Within rev-vdW-DF2, splitting of Hf(NH3)Cl* into HfCl* + NH3* on the mixed hafnium/nitrogen-terminated HfN(100) surface (remark: the saddle is mainly another motion than the bond's breaking) is found to have a Hf-N bond length in the transition state (breaking bond) of 2.38 angstrom, a transition-state imaginary-mode wavenumber with immobile slab atoms, sign dropped of 44 cm-1, a transition-state net Bader charge of the adsorbate of 0.25 e and a zero-point energy correction to the forward activation energy of -0.01 eV.